Simulation summary

Task: estimate the r2SCAN ΔSCF on HSE06 geometries result for a Hf atom (bonded to 6 O at 1.95 to 2.23 Å and 1 H at 2.43 Å; bonded to the added H; 1.1 Å into the monoclinic HfO2 from the interface) at interstitial H (charge -1; 0.8 Å into the amorphous SiO2 from the interface) in a stack of (001)-oriented monoclinic HfO₂ on amorphous SiO₂ (remark: atoms' shifts narrowly missed their lab check; one small model of the interface; the frozen core made Hf's shifts 21% too large in test molecules).
Answer: defect-induced shift in the Hf 4f binding energy of the same atom -0.40 eV